Formula, Symmetry, Case, Functional, Result
Co9MnV2, No. 123, -, PBEsol+SOC, density of states within about 0.4 eV of the Fermi energy 1.210 states/eV per atom; maximum site-projected spin moment 1.958 Bohr magnetons; largest single-atom μ_orb (magnitude) 0.015 Bohr magnetons
Al4Pt3Rh, No. 146, "neutral aluminum vacancy (next to 6 Al, 6 Pt and 1 Rh), 32 atoms/cell", HISS, density of states within about 0.4 eV of the Fermi energy 0.347 states/eV per atom
W3ZrHf2C6, No. 12, "neutral tungsten vacancy (site 2 of 2), 24 atoms/cell", r²SCAN, density of states within about 0.4 eV of the Fermi energy 0.233 states/eV per atom
Ba3Au, Cmcm, "neutral H interstitial, 24-atom cell", MS-B86bl, density of states within about 0.4 eV of the Fermi energy 1.099 states/eV per atom